Calculated properties

crystal  symmetry  system  functional  result
2H-BaNiO3  P63/mmc  -  DFT-PBEsol  enthalpy of formation -1.78 eV/atom
Cu2SnTe3  Cc  P1 order  WC  theoretical band gap 0.00 eV